First-principles data

With r2SCAN, we obtain for marcasite-type FeSe2 (space group Pnnm) (at 300 K) a frequency below which heat is carried (50%) of 116 cm-1 and a frequency below which heat is carried (90%) of 200 cm-1.
Calculations on ordered Ga0.25Al0.75As (space group P-43m) with r2SCAN yield a rms displacement along one axis at 0 K (Ga) of 0.043 Å, a rms displacement along one axis at 0 K (Al) of 0.051 Å and a rms displacement along one axis at 0 K (As) of 0.041 Å.